| formula | case | functional | remark | result |
|---|---|---|---|---|
| reaction Al(Me-amd)(CH3)2* → Al(Me-amd)(CH3)* + CH3* on Ru(0001) | Me-amd: N,N'-dimethylacetamidinate | harmonic transition-state theory on RPBE//rev-vdW-DF2 | a bond is so stretched that an adsorbate may be little more than its pieces | log10 of the forward rate constant in s⁻¹ at 200 °C 12.1; log10 of the forward rate constant in s⁻¹ at 300 °C 12.2; log10 of the forward rate constant in s⁻¹ at 400 °C 12.3 |
| dissociation of adsorbed cyclo[C(CHCH)CHCHCHCHCH] into cyclo[C(CCH)CHCHCHCHCH]* and H* on Mo(110) | - | harmonic transition-state theory on optB88-vdW//rev-vdW-DF2 | the same calculation in rev-vdW-DF2 missed its lab check on barriers | log10 of the forward rate constant in s⁻¹ at 200 °C 8.5; log10 of the forward rate constant in s⁻¹ at 300 °C 9.3; log10 of the forward rate constant in s⁻¹ at 400 °C 9.9; log10 of the site-normalized backward rate constant in s⁻¹ at unit coverages, 300 °C 3.2 |